Simulation summary

formula & space group & case & method & spin–orbit-corrected G₀W₀(r²SCAN) bandgap [eV] & CBM spin splitting (G0W0+SOC, r²SCAN starting point) [eV] & onset of unoccupied d states measured from the conduction band bottom (G0W0+SOC, r2SCAN starting point) [eV] \\
\hline
NiHfF7 & P21, no. 4 & start: r²SCAN & spin-polarised G0W0 from r2SCAN (with r2SCAN+U's spin-orbit coupling added) & 2.13 & 4.89 & 0.00 \\
Ni9V2O12 & C2/m, no. 12 & start: r²SCAN & spin-polarised G0W0 from r2SCAN (with PBEsol+U's spin-orbit coupling added) & 1.70 & 0.10 & 0.00 \\